r2SCAN0 run on C14 GdRu2 finished: net magnetic moment μ = 1.86 μ_B/atom; vs experimental value: saturation moment per atom = 2.1 μB (MgZn2 type, 0 K)
DFT-PBEsol run on pyrochlore ytterbium dititanate finished: net magnetic moment μ = 0.18 μ_B/atom
revPBE+D3 run on CsGdZnTe3 (Cmcm) (remark: in its own antiferromagnetic order) finished: net magnetic moment μ = 0.00 μ_B/atom
MS2 run on tungsten(IV) chloride (C2/m) finished: net magnetic moment μ = 0.00 μ_B/atom
HSE06+D3 run on NaYbP2S6 (P-1) finished: net magnetic moment μ = 0.10 μ_B/atom
B3LYP run on IrO2 (P42/mnm) finished: net magnetic moment μ = 0.08 μ_B/atom
DFT-PBE run on C15 HfZn2 (Fd-3m) finished: net magnetic moment μ = 0.25 μ_B/atom
PBE+D3 run on Pt2B (P63/mmc) finished: net magnetic moment μ = 0.00 μ_B/atom